DFT results

YMnPdSi2(100) slab (space group I-4m2), 4.0 Å film; DFT (PBEsol); density of states within about 0.2 eV of the Fermi level: 0.872 states/eV per atom; largest spin moment on one atom: 3.096 μB
CaRhBi2 (space group P4/nmm); OFR2; density of states within about 0.2 eV of the Fermi level: 0.704 states/eV per atom
Sc2SbSe(001) slab (space group Pnma), 6.7 Å film; DFT (PBEsol); density of states within about 0.2 eV of the Fermi level: 1.124 states/eV per atom
HfNbAg (space group P4/nmm), (100) surface, 8.5 Å film; r2SCAN+SOC; density of states within about 0.2 eV of the Fermi level: 0.793 states/eV per atom
TiV5, (110)-oriented film, about 14 Å thick ({211} on the underlying cubic axes), with Nb for the outermost V; hybrid DFT (HSE06); density of states within about 0.2 eV of the Fermi level: 0.958 states/eV per atom
Y3Zn2Ga, (110) film, about 8 Å thick, with Al for the outermost Ga; DFT (r2SCAN); density of states within about 0.2 eV of the Fermi level: 0.721 states/eV per atom
Y2Au2Bi(100) slab (space group P4/mbm), 7.9 Å film; DFT (r2SCAN); density of states within about 0.2 eV of the Fermi level: 0.719 states/eV per atom
HoNi2Ge2 (space group I4/mmm); PBEsol+SOC (remark: not the ground state); density of states within about 0.2 eV of the Fermi level: 1.311 states/eV per atom; largest spin moment on one atom: 3.467 μB; largest orbital moment on one atom, in size: 3.786 μB